{"formula": "the reaction COOH* → CO2* + H* on Si-terminated tetragonal WSi2(112)", "xc": "RPBE//rev-vdW-DF2", "ETS − EIS, with the adsorbed reactant as initial state [eV]": 0.15}
{"formula": "the reaction AlHF2* → AlHF* + F* on Al/Co-terminated CoAl(110)", "xc": "rev-vdW-DF2", "remark": "this method missed its lab check", "ETS − EIS, with the adsorbed reactant as initial state [eV]": 0.71, "energy of the activated complex relative to the reactant in the gas phase [eV]": -1.95}
{"formula": "the reaction Ru(CH3C(CH)C(CH2)CH3)(CO)3* → Ru(CO)3* + CH3C(CH)C(CH2)CH3* on Ru(10-15)", "xc": "RPBE//rev-vdW-DF2", "ETS − EIS, with the adsorbed reactant as initial state [eV]": 0.37}
{"formula": "reaction Mo(CH3NCH2)(N(CH3)2)3* → Mo(N(CH3)2)3* + CH3NCH2* on Si-terminated tetragonal MoSi2(112)", "xc": "rev-vdW-DF2", "remark": "this method missed its lab check; the saddle has no imaginary mode on a rigid slab; the surface itself rearranges", "ETS − EIS, with the adsorbed reactant as initial state [eV]": 0.63}
{"formula": "surface reaction SiHCl2_ads → SiCl2_ads + H_ads on single-crystal Ir(111)", "xc": "r²SCAN+rVV10//rev-vdW-DF2", "remark": "the same calculation in rev-vdW-DF2 missed its lab check; the saddle is mainly another motion than the bond's breaking", "ETS − EIS, with the adsorbed reactant as initial state [eV]": 0.10}
{"formula": "surface dissociation step NH3* + * → NH2* + H* on Al/Ir-terminated IrAl(110)", "xc": "optB88-vdW//rev-vdW-DF2", "remark": "the same calculation in rev-vdW-DF2 missed its lab check", "ETS − EIS, with the adsorbed reactant as initial state [eV]": 0.99, "energy of the activated complex relative to the reactant in the gas phase [eV]": 0.10}
{"formula": "the reaction AlHF2* → AlF2* + H* on Mo(110)", "xc": "r²SCAN+rVV10//rev-vdW-DF2", "remark": "the same calculation in rev-vdW-DF2 missed its lab check; a bond is so stretched that an adsorbate may be little more than its pieces", "ETS − EIS, with the adsorbed reactant as initial state [eV]": 0.03}
{"formula": "elementary step SiBrCl2* + * → SiBrCl* + Cl* on TaSi2(10-12) with Si termination", "xc": "optB88-vdW//rev-vdW-DF2", "remark": "the same calculation in rev-vdW-DF2 missed its lab check", "ETS − EIS, with the adsorbed reactant as initial state [eV]": 0.13}
{"formula": "decomposition of adsorbed CH3C to adsorbed CH3 and adsorbed atomic carbon on the Rh(111) surface", "xc": "RPBE//rev-vdW-DF2", "ETS − EIS, with the adsorbed reactant as initial state [eV]": 1.80}
{"formula": "the reaction CHCHCHC* → CHCHC* + CH* on Si-terminated HfSi(210) (axes b < c < a)", "xc": "optB88-vdW//rev-vdW-DF2", "remark": "the same calculation in rev-vdW-DF2 missed its lab check", "ETS − EIS, with the adsorbed reactant as initial state [eV]": 1.28}
{"formula": "C2H4(ads) → 2 CH2(ads) on CoSi2(111) with Si termination", "xc": "r²SCAN+rVV10//rev-vdW-DF2", "remark": "the same calculation in rev-vdW-DF2 missed its lab check; the barrier may be too low, as DFT didn't follow the whole path", "ETS − EIS, with the adsorbed reactant as initial state [eV]": 0.71, "energy of the activated complex relative to the reactant in the gas phase [eV]": -0.37}
{"formula": "elementary step AlFI* + * → AlF* + I* on Al3Ta(110) with Al termination", "xc": "r²SCAN+rVV10//rev-vdW-DF2", "remark": "the same calculation in rev-vdW-DF2 missed its lab check; the saddle has no imaginary mode on a rigid slab", "ETS − EIS, with the adsorbed reactant as initial state [eV]": 0.68}